optB86b-vdW on r²SCAN geometries run on Ta₄N₅ [I4/m, #87], solute Y atoms, rich limits set by the pure elements or spontaneous vacancies, ignoring other compounds (remark: not checked against measurements; this route is in doubt) finished: activation energy for interstitial diffusion at equilibrium under Ta-rich conditions, referenced to the most stable site = 5.16 eV, activation energy for interstitial diffusion at equilibrium under N-rich conditions, referenced to the most stable site = 7.71 eV